Crystal & Symmetry & Case & Method & Remark & Result \\
\hline
monoclinic ZrO$_{2}$ & P2$_{1}$/c & Pd substituting for Zr, net spin moment: 2 μB for charge +2, 1 μB for charge +1, metastable defect configuration for charge +1 & HISS & the same atoms are lower as another defect; the host itself traps this carrier about as well; this method missed its lab check & (+2/+1) double donor level above the valence band 0.94 eV; (+2/+1) double donor level below the conduction band 5.20 eV \\
non-crystalline In–Ga–Zn oxide with [In]:[Ga]:[Zn] = 2:1:3 & - & In atom (bonded to 5 O; to 6 O without the defect; 2.42 Å from the defect) at an O vacancy (charge 0; the missing O was bonded to 3 In and 1 Zn; nearest metals In at 1.9 Å, Zn at 2.3 Å, In at 2.4 Å, In at 2.5 Å and Zn at 2.8 Å) & r2SCAN & not checked against measurements; a learned potential made the glass; it may ionize in a larger cell; with the core hole its sign may differ & In 1s binding energy shift without final-state effects, relative to the In average in the defect-free film -0.17 eV; change in the atom's initial-state In 1s binding energy on introducing the defect 0.25 eV \\